| Formula | System | Method | Remark | Result |
|---|---|---|---|---|
| interstitial H in amorphous In-Ga-Zn oxide (In:Ga:Zn = 1:4:1) | charge -1, as a hydroxyl whose O is bonded to Ga at 1.92 Å, Ga at 2.04 Å, In at 2.55 Å, with the next O 1.68 Å from H | r2SCAN meta-GGA | a learned potential made the glass; this method's wavenumbers just missed their lab check | harmonic O–H stretch wavenumber 3161 cm-1; d(O–H) 0.991 Å; q_Bader(H) 0.62 e |
| aqueous oxidation of the Si-H bond of Si(OSiH3)(SiH3)(OH)-H (a cluster model of silicon with oxygen) by HO2⁻ | extra explicit H2O: 3, etchant: 1 mol/L, reaction type: multistep oxidation | DLPNO-CCSD(T)/CBS//B3LYP-D4 plus ωB97M-V/SMD solvation | this method missed its lab check | free energy of the pre-reaction complex with respect to the isolated reactants at 25 °C -16.5 kJ mol⁻¹; ΔG‡(TS1) vs. separated reactants (Si–O formation, 25 °C) 25.6 kJ mol⁻¹; Gibbs free energy of the intermediate (adduct) relative to the separated reactants at 25 °C -6.4 kJ mol⁻¹; G_rel of TS2 (H–O formation, Si–H and O–O scission, 25 °C, zero at isolated reactants) 26.8 kJ mol⁻¹; G_rel of the product complex (25 °C, reference: infinitely separated reactants) -471.6 kJ mol⁻¹ |